Q: What does r²SCAN give for MgCdHgS3 in C2221?
A: The hole effective mass (harmonic mean over directions) is 0.443 m_e and the relative energy vs. Imm2 ordering is -0.414 meV atom⁻¹.

Q: What does GGA-PBEsol give for Ca₃GeO₅ in P-43m, No. 215 (in the Sr₃GeO₅ lattice) (remark: doubtful)?
A: The hole effective mass (harmonic mean over directions) is 2.446 m_e.

Task: estimate the GGA-PBEsol result for Ba4BiI5 in Immm (+3.38% shear strain between [010] and [001]).
Answer: hole effective mass (harmonic mean over directions) 0.504 m_e, strain energy Es 0.667 meV atom⁻¹ and stress in shear 0.134 GPa

Q: What does WC give for Al₂Te₃ in I4₁md, No. 109?
A: The hole effective mass (harmonic mean over directions) is 0.419 m_e.